Task: estimate the DFT (r2SCAN) result for tetragonal CdZnSe2 (P-4m2) (ε_biax = -1% in the (001) plane).
Answer: a 4.106 Å, unit cell dimension c 6.044 Å, theoretical density 5.470 g/cc, nearest-neighbor distance averaged over all atoms 2.509 Å, minimum distance from Se to its nearest neighbors 2.466 Å and maximum distance from Se to its first-shell neighbors 2.637 Å

Q: What does hybrid DFT (HSE06) give for LiAg2SbS4 (I-4)?
A: The a is 5.796 Å, the unit cell dimension c is 11.22 Å, the theoretical density is 4.164 g/cc, the nearest-neighbor distance averaged over all atoms is 2.420 Å, the minimum distance from Sb to its nearest neighbors is 2.353 Å and the maximum distance from Sb to its first-shell neighbors is 2.353 Å.